alpha-SrSiO$_3$ in C2/c, Co atom occupying a Si lattice site (CoSi) (site 2 of 2), 1 of 6 replaced; PBEsol+U; total magnetic moment per cell 5 μB; maximum atom-resolved spin moment 3.130 μB
Cd$_6$S$_5$Se in C222, neutral vacant Cd site (VCd) (next to 4 S), supercell of 24 atoms; DFT-LDA (remark: doubtful: the moment doesn't fit the electron count, so bands are partly filled on this k-mesh); total magnetic moment per cell 0.609 μB; maximum atom-resolved spin moment 0.115 μB
ordered Sn$_{0.4375}$Ge$_{0.5625}$ in P3m1, neutral vacant Ge site (VGe) (site 9 of 9), supercell of 48 atoms; HSE06 hybrid DFT (remark: doubtful: a missing or small moment may come from starting with too little spin, or none); total magnetic moment per cell 0.000 μB; maximum atom-resolved spin moment 0.000 μB
wurtzite BeO in P6$_3$mc, Ge atom occupying an O lattice site (GeO), 1 of 24 replaced; r2SCAN-L; total magnetic moment per cell 2 μB; maximum atom-resolved spin moment 0.725 μB
F6NaRhSr in No. 149, O_i^{0} center, calculated in a cell of 27 atoms; r2SCAN+D3(BJ); total magnetic moment per cell 2 μB; maximum atom-resolved spin moment 0.781 μB
In$_5$AlP$_4$Sb$_2$ in Pmm2, neutral P-on-In antisite (PIn) (next to 2 P and 2 Sb), supercell of 24 atoms; r2SCAN+D3(BJ); total magnetic moment per cell 0.000 μB; maximum atom-resolved spin moment 0.000 μB
SnI$_2$O$_6$F$_2$, Cl atom occupying an O lattice site (ClO) (site 1 of 3) in a sheet, 1 of 18 replaced; DFT (PBEsol); total magnetic moment per cell 1 μB; maximum atom-resolved spin moment 0.149 μB
Ruddlesden-Popper Sr2TiO4 in I4/mmm, Gd substituting for Ti, 1 in 5; PBEsol+SOC; total magnetic moment per cell 5.978 μB; maximum atom-resolved spin moment 6.431 μB; largest magnitude of the atomic orbital moment μ$_L$ 0.024 μB
keatite (SiO$_2$), neutral vacant Si site (VSi) (site 2 of 2), supercell of 36 atoms; r2SCAN meta-GGA; total magnetic moment per cell 4 μB; maximum atom-resolved spin moment 0.764 μB
ordered Ga$_{0.375}$Al$_{0.625}$As in Cm, neutral vacant Al site (VAl) (site 4 of 4), supercell of 32 atoms; DFT-LDA (remark: doubtful); total magnetic moment per cell 0.000 μB; maximum atom-resolved spin moment 0.000 μB
MgZn7O8 in Cm, neutral Zn vacancy (site 3 of 7), 32-atom cell; PBEsol+D3; total magnetic moment per cell 1.938 μB; maximum atom-resolved spin moment 0.390 μB
ordered Cd$_{0.2}$Zn$_{0.8}$S in Cm, neutral interstitial H ($\mathrm{H_{i}}$), supercell of 30 atoms; DFT (PBEsol); total magnetic moment per cell 0.926 μB; maximum atom-resolved spin moment 0.142 μB
LuVO$_4$ in C2/c, Re atom occupying a Lu lattice site ($\mathrm{Re_{Lu}}$), 1 of 4 replaced; DFT (PBEsol); total magnetic moment per cell 2 μB
RbLiCl2 in P4/nmm, neutral Cl interstitial, 32-atom cell; r2SCAN meta-GGA; total magnetic moment per cell 1 μB; maximum atom-resolved spin moment 0.511 μB
Be$_4$CoAl in F-43m, neutral vacant Co site (VCo), supercell of 48 atoms; r2SCAN meta-GGA; total magnetic moment per cell 0.984 μB; maximum atom-resolved spin moment 0.173 μB
pyrite-type SnO$_2$, Co atom occupying a Sn lattice site (CoSn), 1 of 8 replaced; PBEsol+SOC; total magnetic moment per cell 1 μB; maximum atom-resolved spin moment 0.713 μB; largest magnitude of the atomic orbital moment μ$_L$ 0.230 μB
BaTiSe$_3$ in P3m1, As atom occupying a Se lattice site (AsSe) (9-fold site), x_As = 16.7%; r2SCAN meta-GGA (remark: doubtful); total magnetic moment per cell 0.280 μB; maximum atom-resolved spin moment 0.049 μB
Sr$_2$OsH$_6$ in Fm-3m, neutral vacant Os site (VOs), supercell of 72 atoms; r2SCAN+D3(BJ); total magnetic moment per cell 2 μB; maximum atom-resolved spin moment 0.153 μB
K$_2$LaO$_6$I in Fm-3m, N atom occupying an O lattice site (NO), x_N = 16.7%; EV93; total magnetic moment per cell 1 μB; maximum atom-resolved spin moment 0.514 μB
La$_2$Zr$_2$O$_7$ pyrochlore, Ti atom occupying a La lattice site (TiLa), 1 of 8 replaced; r2SCAN+D3(BJ); total magnetic moment per cell 1 μB; maximum atom-resolved spin moment 0.687 μB
Mg3Cd2ZnS6 in P3m1, neutral H interstitial, 48-atom cell; r2SCAN+D4 (remark: doubtful: the moment doesn't fit the electron count, so bands are partly filled on this k-mesh); total magnetic moment per cell 0.778 μB; maximum atom-resolved spin moment 0.065 μB
Y$_2$S$_3$ in Pnma, As atom occupying a S lattice site (AsS) (5-fold site), x_As = 8.33%; GAM; total magnetic moment per cell 1 μB; maximum atom-resolved spin moment 0.300 μB
AlBN$_2$ in P3m1, Ge atom occupying a B lattice site (GeB), 1 of 9 replaced; rSCAN; total magnetic moment per cell 1 μB; maximum atom-resolved spin moment 0.194 μB
trirutile Ta$_2$VO$_6$, Ag atom occupying a Ta lattice site ($\mathrm{Ag_{Ta}}$), 1 of 8 replaced; DFT (PBEsol) (remark: not the ground state); total magnetic moment per cell 8 μB; maximum atom-resolved spin moment 1.883 μB